DFT results

When a Ga atom (neighbours O at 1.81, 1.81 and 1.84 Å; nearest metal Ga at 2.99 Å; 1.78 Å from the defect) at an O vacancy (charge +1; the missing O was bonded to 2 Ga and 1 Zn; nearest metals Ga at 1.7 Å, Ga at 1.8 Å, Zn at 2.0 Å, In at 3.7 Å and Zn at 3.8 Å) in amorphous InGaZnO4 is calculated with LAK on r²SCAN geometries (remark: a learned potential made the glass; this form is never the stable one in HSE06), the integrated s spin density within the atom's PAW sphere is 0.038 electrons, the p component of the local spin magnetization in the PAW sphere is 0.050 electrons and the d-projected spin population within the atomic PAW sphere is 0.011 electrons.